Computed values

Q: What does r²SCAN give for carbon dioxide (CO₂) (P4₂/mnm, no. 136) (starting from the P41212 structure) (remark: doubtful: it includes the strain energy of another functional's geometry)?
A: The ΔE relative to P42/mnm is -0.11 meV atom⁻¹.